At the LAK on r2SCAN geometries level, an In atom (bonded to 6 O; 3.66 Å from the defect) at an O vacancy holding one H (charge +1; as H on metal; the missing O was bonded to 2 Ga and 1 Zn; nearest metals Zn at 2.2 Å, Ga at 2.2 Å, Ga at 2.4 Å, Zn at 2.8 Å and Ga at 3.2 Å) in amorphous form of InGaZnO4 (remark: such values missed their lab check, which had only other elements; a learned potential made the glass) shows a ¹¹⁵In NMR quadrupolar coupling parameter C_Q of 196 MHz.